First-principles data

| Compound | Space group | Case | Functional | Remark | Result |
|---|---|---|---|---|---|
| ZrTiAg | - | (101)-oriented film, ca. 10 Å thick | r²SCAN | - | density of states within about 0.2 eV of the Fermi level 1.173 states/eV per atom |
| (101)-oriented TiNi₂Si₃ surface | I4/mmm, tetragonal | 3.7 Å thick film | r²SCAN | - | surface energy 1.97 J/m2 |
| Sn5Ge5Si2 | P3m1 | Sb substituting for Ge (site 1 of 5), 1 in 15 | GGA-PBEsol | doubtful | substitution energy 0.45 eV |
| MgIrRhAl | F-43m | (110) surface, 4.3 Å film | r2SCAN+SOC | - | work function 4.44 eV |
| Ti₈In₁₉Hg | Cmmm, orthorhombic | - | r2SCAN+SOC | doubtful: the average over energy may be far from the value at the Fermi level itself, and can even change the other way | density of states within about 0.4 eV of the Fermi level 0.660 states/eV per atom |
| Ag9Cu | P4/m | (110) surface, 9.0 Å film | HISS | - | density of states within about 0.2 eV of the Fermi level 0.272 states/eV per atom |
| Sc3RuGa2Al3 | P31m | neutral Ru interstitial, 27-atom cell, from the pure elements | PET-MAD-S 1.6 (machine-learned potential) | - | formation energy 2.10 eV |
| Ca2RhF8 | C2/m | (001) surface, 8.5 Å film | HSE06 | - | computed band gap 2.26 eV |
| TaPbS₂ | Cmcm, orthorhombic | - | GGA-PBEsol | - | volume 21.2 Å³/atom |
| Nb₂Rh₂InSb | I4̄2d, tetragonal | v(Nb)⁰, 24-atom supercell, referenced to the pure elements | r²SCAN | - | formation energy 3.38 eV |
| LiH₂N | - | Ni(Li) in a sheet, 12.5% Ni substitution | GGA-PBEsol | doubtful: the cells may differ in a second way, such as a distortion that only some of them made, so their differences needn't come from the stated change | ionization energy 3.08 eV |
| AuCu₂Ag | P4/mmm, tetragonal | - | MACE-MPA-0 (machine-learned potential) | - | volume 15.0 Å³/atom |
| ordered Hf₀.₅Ti₀.₅Te₀.₅SSe₀.₅ | P1, triclinic | - | rev-vdW-DF2 | - | density of states within about 0.4 eV of the Fermi level 0.312 states/eV per atom; energy of mixing from HfTiS3Se and HfTiTe3Se in the Cm structure 23.13 meV/atom |
| CrVO4-type indium phosphate | - | Si(In), 1 of 6 replaced | r²SCAN | - | lattice constant a 5.280 Å; lattice constant b 7.968 Å; lattice constant c 6.729 Å; mean distance from the doped site to its 6 nearest neighbours 1.818 Å; change in volume per atom -2.979 % |
| MgGe₂I₆ | C2/m, monoclinic | - | HSE06 | - | computed band gap 2.92 eV |
| (010)-oriented ordered Cd₀.₇₅Zn₀.₂₅S₀.₇₅Se₀.₂₅ surface | Cm, monoclinic | 8.1 Å thick film | HSE06 | - | surface energy 0.31 J/m2 |
| AgAlSe₂ (silver aluminum selenide) | R3̄m, rhombohedral | (112̄0) face, 5.6 Å thick film | r²SCAN | - | mean distance to the nearest neighbour 2.432 Å; distance between the film's outermost nuclei 3.981 Å; shortest distance between two atoms 2.395 Å |
| (112̄0)-oriented Ru₃Pt₂Ni surface | P3m1, trigonal | 5.4 Å thick film | GGA-PBEsol | - | density of states within about 0.2 eV of the Fermi level 1.668 states/eV per atom |
| Au₄InSnSb₂ | I4/mmm, tetragonal | Cd(Au) (next to 2 In, 2 Sb and 2 Sn), 1 of 16 replaced | r2SCAN+rVV10 | - | density of states within about 0.4 eV of the Fermi level 0.440 states/eV per atom |
| ordered CdSn₀.₅Si₀.₅O₃ | R3, rhombohedral | Al(Sn), 1 of 4 replaced | DD-RSH-CAM | doubtful: the k-mesh, or the interpolation on it, may be too coarse | computed widest gap near the Fermi level 3.370 eV; computed gap between filled and empty levels 0.827 eV |
| ScNi₄Cu | F4̄3m, cubic | v(Sc)⁰, supercell of 24 atoms | GGA-PBEsol | - | density of states within about 0.4 eV of the Fermi level 1.040 states/eV per atom |
| Zn₂CdInGa₂ | P4mm, tetragonal | - | LDA | - | density of states within about 0.4 eV of the Fermi level 0.380 states/eV per atom |
| (112̄0)-oriented NbMoN₂ surface | P6₃/mmc, hexagonal | 7.2 Å thick film | PET-MAD-S 1.6 (machine-learned potential) | - | surface energy 2.76 J/m2 |
| (110)-oriented Rh₃Pd surface | P4/mmm, tetragonal | 5.7 Å thick film | r²SCAN | - | surface energy 2.34 J/m2 |